HSE06 ΔSCF on r2SCAN geometries run on monoclinic ZrO₂, Cl substituting for O (Cl_O), charge +1, on the O site with 3 Zr at 2.05 to 2.16 Å, atom: Zr with 6 O at 2.04 to 2.25 Å and 1 Cl at 2.63 Å, 2.6 Å from the defect (remark: such values missed their lab check, which had only other elements) finished: Zr 3d BE shift vs. pristine crystal = 0.35 eV